RbVB2O6 (Cc) by LDA -> largest squared coupling factor of the thickness-shear mode 12.7 %, max. clamped-film piezoelectric constant e31,f 0.75 C/m2, max. harvester FoM e$_{31}$,f²/ε 9.0 GPa
Ga$_3$Sr$_3$Si$_2$AsO$_{14}$ (P321) by PBEsol -> largest squared coupling factor of the thickness-shear mode 4.9 %, max. clamped-film piezoelectric constant e31,f 0.70 C/m2, max. harvester FoM e$_{31}$,f²/ε 4.8 GPa
Sr4Ga3Al3O12Te (P-43n) by r2SCAN -> largest squared coupling factor of the thickness-shear mode 4.7 %, max. clamped-film piezoelectric constant e31,f 0.46 C/m2, max. harvester FoM e$_{31}$,f²/ε 2.2 GPa
MgLi$_2$Cl$_4$ (Pc) by PBEsol -> largest squared coupling factor of the thickness-shear mode 16.5 %, max. clamped-film piezoelectric constant e31,f 0.27 C/m2, max. harvester FoM e$_{31}$,f²/ε 1.5 GPa
Ba3Ga3NbSi2O14 (P321) by PBEsol -> largest squared coupling factor of the thickness-shear mode 4.8 %, max. clamped-film piezoelectric constant e31,f 0.70 C/m2, max. harvester FoM e$_{31}$,f²/ε 4.2 GPa
NaRbSiO$_3$ (Pc) by PBEsol -> largest squared coupling factor of the thickness-shear mode 20.5 %, max. clamped-film piezoelectric constant e31,f 0.73 C/m2, max. harvester FoM e$_{31}$,f²/ε 7.0 GPa
potassium tetrahydroborate (R3m) by r2SCAN -> largest squared coupling factor of the thickness-shear mode 17.7 %
potassium iodate (P1) by r2SCAN -> largest squared coupling factor of the thickness-shear mode 14.1 %, max. clamped-film piezoelectric constant e31,f 0.40 C/m2, max. harvester FoM e$_{31}$,f²/ε 1.8 GPa